Simulation summary

Q: What does AM05 give for BaMgRu$_{2}$O$_{8}$ in I-4 (remark: doubtful: it includes the strain energy of another functional's geometry)?
A: The enthalpy of mixing ΔH$_{mix}$ from the I41/a end members BaRuO$_{4}$ and MgRuO$_{4}$ is 85.80 meV atom⁻¹.